r2SCAN+D3(BJ) run on YIn3O6 (space group Pc) finished: E_mix (ref. In₂O₃ and Y₂O₃, both Pbcn) = 7.525 meV per atom